- unpassivated CoO(100) surface, ligand transfer O* + SF4 → O-SF3* + F*, which hands F to a top Co atom (originally bonded to 5 O), simulation cell with a 1.42 nm² cross-section parallel to the surface: rev-vdW-DF2//r²SCAN+rVV10 (remark: not checked against measurements; includes a rearrangement of the surface) reaction energy (from the separated reactants to the product) -1.26 eV
- CH2CHCH* → CHCHCH* + H* step on the (101) face of Al/Cu-terminated θ-CuAl2: RPBE//rev-vdW-DF2 (remark: not checked against measurements; the surface itself rearranges) reaction energy (each species adsorbed separately) 0.29 eV
- surface reaction H2(ad) → 2 H(ad) on Mo(110) with coadsorbed acetylacetonate (acac) at 1.7 nm⁻², 1.75 nm² cell, acac: acetylacetonate: rev-vdW-DF2 (remark: not checked against measurements; the search may have missed a lower arrangement of the layer) reaction energy (each species adsorbed separately) -1.13 eV
- amorphous-phase GeSe2, reaction Se-Se + HBr → Se-Br + H-Se of one molecule with one Se-Se bond, d(Se–Se) = 2.34 Å for a single typical bond, attacked Se: 1 Se, 1 Ge, leaving Se: 1 Se, 1 Ge, 102° to the bond: r²SCAN on r²SCAN+rVV10 geometries (remark: the same calculation in r2SCAN+rVV10 missed its lab check on reaction energies; a learned potential made the glass; the attacked bond doesn't fully break) reaction energy (from the free gas and the empty glass, negative if favourable) 0.63 eV
- dissociation of adsorbed HCOOH into adsorbed COOH and H on CH2CHCH2-precovered Rh(111) (3.0 CH2CHCH2 per nm²), 1.01 nm² of surface per periodic cell: RPBE//rev-vdW-DF2 (remark: not checked against measurements) reaction energy (each species adsorbed separately) -0.51 eV
- amorphous-phase InGaZnO4, reaction Zn-O + NH3 → Zn-NH2 + H-O of one molecule with one Zn-O bond, mean of representative bonds, n = 3: PBE0-D3(BJ) on r²SCAN+rVV10 geometries (remark: the same calculation in r2SCAN+rVV10 missed its lab check on reaction energies; a learned potential made the glass; the search is unsure in glasses with a metal; at some sites the attacked bond doesn't fully break) reaction energy (from the free gas and the empty glass, negative if favourable) 1.40 eV
- hydroxylated Al2O3(0001) of the α phase, with 15.3 bridging OH groups per nm², reaction O-H* + YCp3 → O-Y(C5H5)2* + CpH (first ligand exchange), calculated in a cell of 1.37 square nanometers: rev-vdW-DF2//r²SCAN+rVV10 (remark: not checked against measurements) reaction energy (from the separated reactants to the separated products) -0.42 eV, reaction energy (from the separated reactants to the separated products, at the best site found) -0.74 eV, reaction energy (from the separated reactants to the adsorbed products, before desorption) -1.01 eV, desorption energy of the gaseous product 0.59 eV
- the reaction cod* → cyclo[CH2CH2CHCHCH2CHCHCH]* + H* on Al/Cu-terminated η2-CuAl(001) (axes b < c < a), cod: 1,5-cyclooctadiene: rev-vdW-DF2 (remark: not checked against measurements) reaction energy (each species adsorbed separately) 0.24 eV